Ti2MoCoIr2Si3 [Amm2, orthorhombic] by DFT-r2SCAN → density 9.620 g/cm³, mean distance to the nearest neighbour 2.429 Å, lattice constant a 3.745 Å, lattice constant b 10.65 Å, lattice constant c 6.226 Å, mean distance from Co to its 12 nearest neighbours 2.664 Å
Mo5B2As [I4/mcm, tetragonal] by DFT-HSE06 → density of states within about 0.4 eV of the Fermi level 0.541 states/eV per atom
chalcopyrite CuAlSe2 [I-42d], P substituting for Se, 1 in 16 by DFT-r2SCAN → lattice constant a 5.569 Å, lattice constant c 11.08 Å, mean distance from the doped site to its 4 nearest neighbours 2.271 Å, change in volume per atom -0.615 %
InGaAsSb [P3m1, trigonal] by DFT-PBEsol → energy of formation -0.2 eV/atom
titanium cobalt silicide (TiCoSi) [P21/m, monoclinic], (010) slab, 3.6 Å film by vdW-DF2 (remark: doubtful: it includes the strain energy of another functional's geometry) → surface energy 2.0 J/m2
BiInSb2Te6 [Pm, monoclinic] by SevenNet-0+D3(BJ) (machine-learned potential) → volume 32 Å³/atom
(11-20) intermetallic IrPt2Sn4 surface [R-3m, rhombohedral], 10.6 Å film by HSEsol → work function 4.7 eV
Ir3NiSi2 [P-4m2], neutral Ir vacancy (site 3 of 3), 24-atom cell by AM05 → density of states within about 0.4 eV of the Fermi level 0.634 states/eV per atom
γ′-trinickel aluminide [Pm-3m, cubic], In incorporated on the Al sublattice (InAl), 25% In by DFT-PBEsol → lattice constant a 3.563 Å, mean distance from the doped site to its 12 nearest neighbours 2.568 Å, change in volume per atom 3.753 %
Mn2Fe2CoPd2Ni [Fmmm, orthorhombic] by HISS (remark: doubtful: it includes the strain energy of another functional's geometry) → energy of mixing from Fe4CoPd2Ni and Mn4CoPd2Ni in the I4/mmm structure 59.92 meV/atom
Cd4ZnSe5 [R3m] by DFT-PBEsol → energy of formation -0.6 eV/atom
intermetallic Ti2W [P-3m1, trigonal], Nb incorporated on the Ti sublattice (NbTi), 1 in 36 by TM → density of states within about 0.4 eV of the Fermi level 1.384 states/eV per atom
GaAl2N2P [P3m1, trigonal] by DFT-HSE06 → density of states within about 0.4 eV of the Fermi level 0.044 states/eV per atom
barium gold copper arsenide (Ba2AuCuAs2) [P-6m2, hexagonal], (11-20) slab, 6.6 Å film by DFT-HSE06 (remark: doubtful: it includes the strain energy of another functional's geometry) → surface energy 0.7 J/m2
La2OS2 [Cmc21], (010) surface, 7.6 Å film by DFT-HSE06 → surface energy 0.8 J/m2
indium gallium aluminum nitride (InGa3Al2N6) [P31m, trigonal], O incorporated on the N sublattice (ON) (next to 1 Al and 3 Ga), 1 in 18 by r2SCAN+D4 (remark: doubtful: it includes the strain energy of another functional's geometry) → substitution energy -0.6 eV
intermetallic HfRuRhIn [F-43m, cubic], Ga incorporated on the In sublattice (GaIn), 1 in 8 by optPBE-vdW → density of states within about 0.4 eV of the Fermi level 0.197 states/eV per atom
titanium selenide (Ti3Se4) [P63/m, hexagonal], W incorporated on the Ti sublattice (WTi), 1 in 12 by DFT-r2SCAN → substitution energy 2.9 eV
SrPb2O2Cl2 [C2/m, monoclinic], nanosheet, 2 layers by TASK → ionization energy 6.2 eV
La2PtNi4Sb3 [C222], Sn substituting for Sb (5-fold site), 1 in 9 by MACE-MPA-0 (machine-learned potential) → substitution energy 0.6 eV
Sn2InSbTe5 [P21, monoclinic], nanosheet, 2 layers by r2SCAN+rVV10 → ionization energy 4.6 eV
BaSn2Ge2 [I4/mmm], (100) surface, 4.9 Å film by HSEsol (remark: doubtful: it includes the strain energy of another functional's geometry) → surface energy 0.5 J/m2
intermetallic CoNi2 [I41/amd, tetragonal] by DFT-r2SCAN → net moment 1.1 μB/atom
thallium indium fluoride (TlInF3) [I4/mmm, tetragonal], (100) slab, 8.6 Å film by DFT-r2SCAN → electron affinity 3.0 eV
Ga3Al2PAs4 [Cm], (010) surface, 6.0 Å film by DFT-r2SCAN → electron affinity 4.9 eV
intermetallic Ta3In [Pm-3n, cubic] by SG4 → density of states within about 0.4 eV of the Fermi level 1.223 states/eV per atom
sodium lithium zinc telluride (NaLiZnTe2) [P3m1, trigonal], (11-20) slab, 6.6 Å film by r2SCAN+SOC (remark: doubtful: it includes the strain energy of another functional's geometry) → surface energy 0.3 J/m2
intermetallic Ba2Pt3PdGa4 [C222, orthorhombic] by DFT-PBEsol → density of states within about 0.4 eV of the Fermi level 0.533 states/eV per atom
niobium sulfide (Nb3S2) [I4/mmm, tetragonal] by GFN1-xTB (tight binding) (remark: doubtful: it relaxed to a cell whose proportions differ from the given one's by over 8%) → volume 16 Å³/atom
intermetallic Ti3Ir4In [P4/mmm, tetragonal], neutral vacancy on the In sublattice (VIn), 32-atom cell by DFT-HSE06 → density of states within about 0.4 eV of the Fermi level 0.382 states/eV per atom
strontium lead oxide (Sr4PbO6) [R-3c, rhombohedral] by MN15 → median energy of the optical transitions 11.20 eV
intermetallic NbAl [P4/nmm, tetragonal] by TM → density of states within about 0.4 eV of the Fermi level 0.727 states/eV per atom